Computed values

| Crystal | Symmetry | Case | measured | Functional | Remark | Result |
|---|---|---|---|---|---|---|
| Al₄Pd₃Mn | #123 | - | - | MACE-MPA-0 (machine-learned potential) | - | lowest optical phonon frequency at Γ (imaginary shown as negative) 69.14 cm⁻¹ |
| (101) Mn₅Nb₄Zr surface | #123 | 9.0 Å film | - | PBEsol | - | near-Fermi-level density of states (DOS, window half-width ≈ 0.2 eV) 0.722 states/eV per atom; spin polarization near the Fermi level 0.37 %; maximum site-projected spin moment 3.596 Bohr magnetons |
| Ruddlesden-Popper Sr2TiO4 | I4/mmm | H substituting for O (next to 1 Ti), 1 in 20 | - | mBEEF | doubtful | total spin moment per cell 0.111 Bohr magnetons; maximum site-projected spin moment 0.023 Bohr magnetons |
| Mo₂S₃ | #11 | - | density = 5.91 g/cm³ (monoclinic) | r²SCAN | - | a-axis lattice constant 6.139 Å; b-axis lattice constant 3.212 Å; c 8.676 Å; density 5.731 g/cm3; mean nearest-neighbour distance 2.384 Å; ∠(a, c) of the conventional cell 102.6 deg |